Simulation summary

Task: estimate the r²SCAN + T-matrix and Boltzmann transport result for Gd on Si's site in 4H-SiC (P63mc) (4H polytype, quasi-cubic (k) Si site, charge -1, no free-carrier scattering, 1e20 defects/cm³, 300 K, relaxation-time approximation) (remark: this method missed its lab check on dopants that give free carriers; the defect's scattering is probably a little low).
Answer: frequency below which phonons carry 50% of the heat 5.8 THz and MFP below which phonons contribute 50% of the lattice thermal conductivity 87 nm